Crystal, Space group, Case, Method, Remark, Isotropic ²⁹Si hyperfine coupling a [MHz], Axial ²⁹Si hyperfine coupling b (A∥ = a + 2b) [MHz]
diamond cubic Si, Fd-3m, "Au on Si's site, charge 0, spin 1/2, about C1 symmetry, nucleus: Si with 4 Si at 2.35 to 2.36 Å, 7.79 Å from the atom with the most spin", PBEsol on HSE06 geometries, not the lowest state that a search found; the ground state is unsure; the isotropic part lacks core polarization, -18.9, -3.84
beta-Si3N4, P6_3/m, "Va_N-Ti_Si associate, charge 0, spin 1/2, on the N site with 3 Si at a mean 1.73 Å, about Cs symmetry, nucleus: Si with 4 N at 1.71 to 1.74 Å, 3.17 Å from the atom with the most spin, mean of 2 alike", DD-PBE0 on HSE06 geometries, the isotropic part lacks core polarization, -8.02, -0.43
4H-SiC, -, "Va_Si-Ti_Si associate, 4H polytype, charge -2, spin 1, on the hexagonal site of Si and the quasi-cubic site of Si, about Cs symmetry, nucleus: Si with 4 C at 1.84 to 1.90 Å, 3.7 Å from the atom with the most spin, mean of 2 alike", r2SCAN on HSE06 geometries, the isotropic part lacks core polarization, 11.1, -0.40